compound; symmetry; system; theory; remark; result
an isolated pair of neutral Ne and Cs atoms; -; lowest electronic state found, spin-unrestricted; scalar-relativistic r²SCAN; the basis may hold a barely bound electron too tightly; net number of unpaired spins (0.35 Å apart) 1
wurtzite aluminum nitride; -; calcium-on-aluminum substitution (Ca_Al), N↑ − N↓ equivalent to 1 μB at q = 0 and 0 μB at q = -1; DD-r²SCAN + one-dimensional multiphonon theory with HSE06 coupling; "from an extrapolated curve; near or past the s-wave limit, so it only shows fast capture; depends on where the coupling is taken; such values missed their lab check badly, and real capture can be far faster"; direct multiphonon capture cross-section at 300 K (hole capture at charge -1) 1.6e-15 cm²
SrPtIn; #62; r2SCAN-relaxed structure, b < a < c; HSE06; -; ballistic conductance per area (across the (111) plane) 0.462 ×10¹⁵ S/m²
α-germanium selenide; -; titanium-on-germanium substitution (Ti_Ge); r²SCAN+rVV10; this charge state isn't settled; Bader charge of the Ti atom (defect charge -1) 1.26 e
amorphous HfO2 with 6.7 OH per nm²; -; "reaction MoCl5 → MoCl4* + Cl* at a full inhibitor layer of acetic acid (bound by AcOH + OH* → C2H3O2* + H2O; 6.7 per nm²), less one molecule per cell,, 1.19 nm² cell, gas at 10 Pa"; transition-state theory on optB88-vdW//r²SCAN+rVV10; "not checked against measurements; a higher saddle may lie on the way; an unconfirmed saddle; one patch of a glass that a learned potential made; with estimated vibrations"; log10 of the rate constant of the reaction from the adsorbed state in s⁻¹ (400 °C) -14.2
clean monoclinic ZrO2(-111) surface; -; "C atom (in C5HF6O2; bonded to 3 F and C; one of 2 alike) of reacted hexafluoroacetylacetone (enol) (split into C5HF6O2 (on Zr) and H (on O)), adsorbed at an areal density of 0.75/nm²"; r²SCAN ΔSCF on r²SCAN+rVV10 geometries; "not checked against measurements; other products may be lower"; "core-level C 1s binding-energy shift (relative to C bonded to 3 F and C in gaseous Hhfac, 1.34, 1.34, 1.34 and 1.52 Å from its heavy neighbours) -1.38 eV; initial-state part of the C 1s shift (relative to C bonded to 3 F and C in gaseous Hhfac, 1.34, 1.34, 1.34 and 1.52 Å from its heavy neighbours) -0.16 eV; final-state (screening) part of the C 1s shift (relative to C bonded to 3 F and C in gaseous Hhfac, 1.34, 1.34, 1.34 and 1.52 Å from its heavy neighbours) -1.22 eV"
reduced-density amorphous InGaZnO4 (ρ = 5.24 g cm⁻³); -; "O atom (neighbours Zn at 1.92 Å (which has 3 O), In at 2.14 Å (5 O), Zn at 2.25 Å (4 O), In at 2.37 Å (3 O); 2.11 Å from the defect) at an O vacancy holding one H (charge -1; as H on metal; the missing O was bonded to 1 In, 1 Ga and 1 Zn; nearest metals Zn at 1.6 Å, Ga at 2.1 Å, In at 2.7 Å, In at 3.6 Å and In at 3.7 Å)"; r2SCAN; "such values missed their lab check; a learned potential made the glass; metals trap two of the electrons, and in HSE06 such forms are almost never as stable as charge +1; includes a lasting rearrangement of the glass"; "quadrupole coupling C_Q of ¹⁷O -3.00 MHz; field-gradient asymmetry η 0.83"
Au3Cd; #221; cell and coordinates from the r²SCAN meta-GGA; r²SCAN + spin-orbit coupling + Boltzmann transport with a constant mean free path; the same calculation in r2SCAN missed its lab check; ordinary weak-field Hall coefficient at 295 K (negative if electron-like) -0.565 ×10⁻¹⁰ m³/C
Nb(cyclo[CCHCHCHCH])(CO)4 adsorbed on Si-terminated NbSi2(10-12); -; -; rev-vdW-DF2; "the surface itself rearranges; some starts fell apart, so it may be short-lived"; "net Bader charge on the adsorbate -3.31 e; work function change on adsorption (one adsorbate per 2.05 nm²) -0.53 eV; highest harmonic wavenumber of the adsorbate 3147 cm-1"
substitutional N at the O site in a-InGaZnO with In:Ga:Zn = 1:1:2; -; O site originally coordinated by Ga (1.88 Å) and three Zn (2.02, 2.07 and 2.08 Å); HISS; "a learned potential made the glass; not checked against measurements, and a related check on crystals missed; a single hole may be bound too weakly; one site in one model; may include the glass's own relaxation; includes a lasting rearrangement of the glass"; "transition level below conduction band (0/-1) 1.91 eV; transition level above valence band (0/-1) 1.56 eV"
gas-phase reaction SiCl3(NHiPr) → SiHCl3 + HN=CMe2; -; -; PBE0-D3(BJ); -; "magnitude of the transition state's imaginary frequency 489 cm-1; C-H distance in the transition state (breaking bond) 1.908 Å; Si-N distance in the transition state (breaking bond) 1.825 Å; Si-H distance in the transition state (forming bond) 1.577 Å"
Ru(cymene)(chd) adsorbed on Ru(0001) precovered with 3.8 NH per nm²; -; 1.59 nm² cell, chd: 1,3-cyclohexadiene, cymene: p-cymene; rev-vdW-DF2; "this method missed its lab check on clean surfaces; it binds differently on the clean surface"; change in adsorption energy from the clean surface (positive if weaker) 0.75 eV
gaseous ReOBr; -; name: bromooxorhenium; B2GP-PLYP-D3(BJ)//ωB97X-D3(BJ); not checked against measurements; "vertical ionization energy 8.92 eV; adiabatic ionization energy 8.87 eV; adiabatic electron affinity 2.14 eV; anion vertical detachment energy 2.32 eV"
the intrinsic stacking fault on (111) in a random zinc-blende Zn0.75Cd0.25Se alloy; -; without segregation; HSE06 on r²SCAN geometries; the same calculation in r2SCAN missed its lab check; fault energy 8.3 mJ/m²
substitutional N at the O site in a-InGaZnO with In:Ga:Zn = 4:1:1; -; O site originally coordinated by Zn (2.02 Å) and three In (2.16, 2.16 and 2.39 Å); r2SCAN; "a learned potential made the glass; not checked against measurements, and a related check on crystals missed; a single hole may be bound too weakly; one site in one model"; effective correlation energy U 0.56 eV
amorphous Ga-Zn oxide (Ga:Zn = 1:2); -; "Zn atom (bonded to 4 O; 2.96 Å from the defect) at an O vacancy holding one H (charge -1; as H on metal; the missing O was bonded to 1 Ga and 3 Zn; nearest metals Zn at 1.5 Å, Zn at 1.6 Å, Zn at 1.8 Å, Zn at 2.0 Å and Zn at 3.3 Å)"; r2SCAN; "such values missed their lab check; a learned potential made the glass; metals trap two of the electrons, and in HSE06 such forms are almost never as stable as charge +1"; "quadrupole coupling C_Q of ⁶⁷Zn 20.6 MHz; field-gradient asymmetry η 0.84"